Simulation summary

## HfV2O6 (No. 60)
the RPA on the spins' coupling (on r2SCAN+U's orbitals) results
remark: too small to rank the orders
FM stabilisation energy in the random-phase approximation (RPA): 0.0 meV per magnetic atom

## Y3RuO6 (No. 148)
the RPA on the spins' coupling (on r2SCAN+U's orbitals) results
FM stabilisation energy in the random-phase approximation (RPA): 0.0 meV per magnetic atom

## Ba3CoO5 (No. 140)
the RPA on the spins' coupling (on r2SCAN+U's orbitals) results
remark: too small to rank the orders
FM stabilisation energy in the random-phase approximation (RPA): 0.0 meV per magnetic atom

## VSb4O12 (No. 1)
the RPA on the spins' coupling (on r2SCAN+U's orbitals) results
remark: too small to rank the orders
FM stabilisation energy in the random-phase approximation (RPA): 0.0 meV per magnetic atom

## ZnFeO(PO4) (No. 9)
the RPA on the spins' coupling (on r2SCAN+U's orbitals) results
FM stabilisation energy in the random-phase approximation (RPA): -96 meV per magnetic atom
RPA cation–anion–cation exchange constant: -48.1 meV

## Zn2Fe2OTe3 (No. 115)
the RPA on the spins' coupling (on r2SCAN+U's orbitals) results
FM stabilisation energy in the random-phase approximation (RPA): -149 meV per magnetic atom

## Fe4Ti2O9 (No. 9)
the RPA on the spins' coupling (on r2SCAN+U's orbitals) results
FM stabilisation energy in the random-phase approximation (RPA): -73 meV per magnetic atom

## Na2MnGeS4 (No. 82)
the RPA on the spins' coupling (on r2SCAN+U's orbitals) results
remark: too small to rank the orders
FM stabilisation energy in the random-phase approximation (RPA): -2 meV per magnetic atom

## Al2VS4 (P-3m1)
the RPA on the spins' coupling (on r2SCAN+U's orbitals) results
FM stabilisation energy in the random-phase approximation (RPA): -74 meV per magnetic atom

## CrCl2F (Immm)
the RPA on the spins' coupling (on r2SCAN+U's orbitals) results
FM stabilisation energy in the random-phase approximation (RPA): -20 meV per magnetic atom

## GeV3O9 (Cc)
the RPA on the spins' coupling (on r2SCAN+U's orbitals) results
remark: too small to rank the orders
FM stabilisation energy in the random-phase approximation (RPA): 0.0 meV per magnetic atom

## Li2MnF5 (No. 15)
the RPA on the spins' coupling (on r2SCAN+U's orbitals) results
FM stabilisation energy in the random-phase approximation (RPA): -7 meV per magnetic atom
RPA cation–anion–cation exchange constant: -3.3 meV

## perovskite RbUO3, u: 2.0
the RPA on the spins' coupling (on r2SCAN+U's orbitals) results
FM stabilisation energy in the random-phase approximation (RPA): 5 meV per magnetic atom
RPA cation–anion–cation exchange constant: 0.900 meV

## K2CoO2 (No. 14)
the RPA on the spins' coupling (on r2SCAN+U's orbitals) results
FM stabilisation energy in the random-phase approximation (RPA): -122 meV per magnetic atom

## MnP2O7 (No. 176)
the RPA on the spins' coupling (on r2SCAN+U's orbitals) results
remark: too small to rank the orders
FM stabilisation energy in the random-phase approximation (RPA): 1 meV per magnetic atom

## V3Si2O8 (No. 14)
the RPA on the spins' coupling (on r2SCAN+U's orbitals) results
FM stabilisation energy in the random-phase approximation (RPA): -15 meV per magnetic atom

## ZnCoSi2O6 (No. 15)
the RPA on the spins' coupling (on r2SCAN+U's orbitals) results
remark: too small to rank the orders
FM stabilisation energy in the random-phase approximation (RPA): -1 meV per magnetic atom

## LiMnO2 (Pmmn)
the RPA on the spins' coupling (on r2SCAN+U's orbitals) results
FM stabilisation energy in the random-phase approximation (RPA): -90 meV per magnetic atom

## Sr2FeO3Br (No. 129)
the RPA on the spins' coupling (on r2SCAN+U's orbitals) results
FM stabilisation energy in the random-phase approximation (RPA): -164 meV per magnetic atom
RPA cation–anion–cation exchange constant: -41.0 meV

## bismuth cobaltite (No. 62)
the RPA on the spins' coupling (on r2SCAN+U's orbitals) results
FM stabilisation energy in the random-phase approximation (RPA): -197 meV per magnetic atom

## MgV4O8 (No. 44)
the RPA on the spins' coupling (on r2SCAN+U's orbitals) results
FM stabilisation energy in the random-phase approximation (RPA): -10 meV per magnetic atom

## InMoF6 (No. 148)
the RPA on the spins' coupling (on r2SCAN+U's orbitals) results
remark: too small to rank the orders
FM stabilisation energy in the random-phase approximation (RPA): 0.0 meV per magnetic atom

## Ba3FeSbO7 (I4mm)
the RPA on the spins' coupling (on r2SCAN+U's orbitals) results
FM stabilisation energy in the random-phase approximation (RPA): -143 meV per magnetic atom
RPA cation–anion–cation exchange constant: -35.7 meV

## YMnFeO5 (No. 55)
the RPA on the spins' coupling (on r2SCAN+U's orbitals) results
FM stabilisation energy in the random-phase approximation (RPA): -61 meV per magnetic atom
RPA cation–anion–cation exchange constant: -15.3 meV